Computed values

When the point defect Al_Si in Cs2SiH6 in Fm-3m (1 in 8) is calculated with GGA-PBEsol, the total spin magnetic moment of the cell is 1 μ_B and the maximum site-projected spin moment is 0.095 μ_B.
We ran mBEEF on AgIn6Au5Sn3 in P1 and found that its electronic density of states near the Fermi level (within about 0.4 eV) is 0.327 states/eV per atom.
We ran r²SCAN on the point defect V_Ge⁰ (site 2 of 5) in Ge5Si11 in P3m1 (64-atom cell, Si-rich) and found that its defect formation enthalpy ΔH_f is 2.9 eV.
When an InAlAsSb(110) slab in Pmn21 (7.5 Å film) is calculated with optB86b-vdW, the electron affinity χ is 3.9 eV.
We ran r2SCAN+rVV10 on an iron(II) pyrophosphate(010) slab in C2/m (8.0 Å film) (remark: doubtful: the cells may differ in a second way, such as a distortion that only some of them made, so their differences needn't come from the stated change) and found that its surface energy is 0.6 J/m².
We ran HSE on Sr2Ag2ZrSe2S3 in C2/m and found that its E_form is -1.4 eV/atom.
When a Ca2AsH(100) slab in P4/nmm (4.4 Å film) is calculated with HSE, the electron affinity χ is 1.4 eV.
We ran r2SCAN+SOC on TiMo3Ga2C2 in P3m1 and found that its electronic density of states near the Fermi level (within about 0.4 eV) is 0.465 states/eV per atom.
When Au4Cu3 in I4/mmm is calculated with PET-OMat-S (machine-learned potential), the cell volume per atom is 15 A^3/atom.
When the point defect Cu_Ni in HfPdNiAl in P63mc (1 in 8) is calculated with MS-B86bl, the electronic density of states near the Fermi level (within about 0.4 eV) is 0.514 states/eV per atom.
When a Cd3Zn2S5(100) slab in C2 (17.9 Å film) is calculated with EV93, the computed E_g is 1.5 eV.
We ran HSE on the point defect Sn_i⁰ in Sn3Ge3Si10 in Cm (32-atom cell, from the pure elements) (remark: doubtful: it includes the strain energy of another functional's geometry) and found that its defect formation enthalpy ΔH_f is 3.5 eV.
When Sr4AsPClBr in P2/m is calculated with PET-OMAD-S (machine-learned potential), the cell volume per atom is 30 A^3/atom.
We ran GGA-PBEsol on the point defect Ac_i⁰ in NaAcTe2 in R-3m (28-atom cell) and found that its computed HOMO-LUMO energy gap ΔE_HL is 0.000 eV.
When a (101)-oriented slab of Mg5PdAg4 (about 13 Å thick ({510} on the underlying cubic axes), with Au for the outermost Ag) is calculated with HSE, the work function φ is 3.8 eV.
When the point defect V_Li⁰ (site 1 of 3) in Li5Tl2 in R-3m (28-atom cell) is calculated with rVV10, the electronic density of states near the Fermi level (within about 0.4 eV) is 0.359 states/eV per atom.